DFT results

[r2SCAN meta-GGA] orthorhombic AgAu2 in Immm, S at infinite dilution: solution energy of S on the Au site = 0.96 eV, ΔH_sol(S on Au site) at saturation = 1.24 eV, ΔV per S-for-Au substitution = 2.1 Å^3, binding energy E_bind of the S–vacancy pair (S on the Au sublattice) = 0.37 eV